{"compound": "Hf3Ga3Al2", "space_group": "Pmmm, no. 47", "method": "r²SCAN+SOC", "V/N [Å^3/atom]": 18}
{"compound": "Y5Ga3N8", "space_group": "C222, no. 21", "method": "HSE06", "remark": "doubtful", "m_e* [m_0]": 0.37}
{"compound": "TiPdSi", "space_group": "P6_3mc, no. 186", "method": "HSEsol", "calculated band gap [eV]": 0.0}
{"compound": "CaPdO3", "space_group": "P6_3/mmc, no. 194", "method": "BEEF-vdW", "hole effective mass (harmonic mean over directions) [m_0]": 2.220}